DFT-r2SCAN gives NaLaHfZrO6 (Cm, No. 8) a volume of 13.3 Å³ per atom.